First-principles data

ML HfSe2 contacted by NbSe2
functional: r²SCAN+rVV10
unrelaxed work of separation: 0.265 J/m²
spacing: 3.379 Å
work function of the contact: 5.788 eV
change of vacuum level on adding the sheet: -0.136 eV

ML h-BN contacted by graphite
functional: r²SCAN+rVV10
unrelaxed work of separation: 0.347 J/m²
spacing: 3.341 Å
work function of the contact: 4.311 eV
change of vacuum level on adding the sheet: 0.126 eV

ML ZrS2 contacted by Mo(100)
functional: r²SCAN+rVV10
remark: the sheet didn't stay whole
unrelaxed work of separation: 3.153 J/m²
spacing: 1.495 Å
work function of the contact: 3.920 eV
change of vacuum level on adding the sheet: 1.387 eV

monolayer Sb2Te3 on PdBi2
functional: r²SCAN+rVV10
unrelaxed work of separation: 0.373 J/m²
spacing: 3.391 Å
work function of the contact: 3.831 eV
change of vacuum level on adding the sheet: 0.396 eV

ML phosphorene contacted by MoSi2(110)
functional: r²SCAN+rVV10
unrelaxed work of separation: 1.673 J/m²
spacing: 2.477 Å
work function of the contact: 4.094 eV
change of vacuum level on adding the sheet: 0.476 eV

monolayer MoSi2N4 on ZrTe2
functional: r²SCAN+rVV10
unrelaxed work of separation: 0.273 J/m²
spacing: 3.518 Å
work function of the contact: 5.001 eV
change of vacuum level on adding the sheet: -0.151 eV

ML MoS2 contacted by Ta2Se
functional: r²SCAN+rVV10
unrelaxed work of separation: 0.361 J/m²
spacing: 3.275 Å
work function of the contact: 3.754 eV
change of vacuum level on adding the sheet: 0.638 eV

monolayer PtSe2 on TiC(100)
functional: r²SCAN+rVV10
unrelaxed work of separation: 0.703 J/m²
spacing: 2.716 Å
work function of the contact: 4.638 eV
change of vacuum level on adding the sheet: 0.120 eV